First-principles data

| Crystal | Space group | System | Functional | Result |
|---|---|---|---|---|
| TiTa2Mo | F-43m | - | r²SCAN, from the Fermi surface | average plasma frequency 7.57 eV |
| Sc4Ru7Ge6 | Im-3m | - | r2SCAN | D_calc 8.24 g cm⁻³; energy above the lowest-energy combination of other phases 12 meV/atom; cohesive energy of the solid 5.55 eV per atom; DOS at EF 0.67 per eV per atom |
| InOF | Fddd, no. 70 | temperature: 300 | HSE06 | κph at 300 K along the most thermally conductive direction, from the BTE at the HSE06 level 4.07 W m⁻¹ K⁻¹; mean phonon thermal conductivity κph at 300 K for isotopically pure material (Boltzmann transport, HSE06) 3.45 W m⁻¹ K⁻¹; relative weight of the four-phonon channel in the scattering of phonons that carry heat, from HSE06-based Boltzmann transport at 300 K 21.0 %; κ-weighted median phonon MFP (HSE06, BTE, 300 K) 4.9 nm; κ_lat (a axis, 300 K, HSE06 BTE) 3.30 W m⁻¹ K⁻¹; bb component of the lattice thermal conductivity tensor at 300 K (BTE with HSE06 force constants) 4.07 W m⁻¹ K⁻¹ |
| ThPt2Ge2 | P4/nmm, no. 129 | - | r2SCAN | atomic volume 19.1 A^3/atom |
| Nb5Al2C3 | R-3m, no. 166 | - | optB88-vdW | D_calc 6.57 g cm⁻³; energy above the lowest-energy combination of other phases -1 meV/atom; DOS at EF 0.35 per eV per atom |
| wurtzite LiCl | - | (20-21) facet | r²SCAN+rVV10 | surface energy per unit area 0.42 J/m^2 |
| TaV4Tc3 | Im-3m | (310) surface | r2SCAN | surface energy per unit area 3.32 J/m^2 |
| ZrFe4Al | F-43m, no. 216 | - | r2SCAN | fraction of the positive contribution to thermal expansion canceled by modes with negative Grüneisen parameters at 300 K (r2SCAN) 0.00 %; αV/3 at 300 K (r2SCAN, full QHA) 19.1 ppm/°C |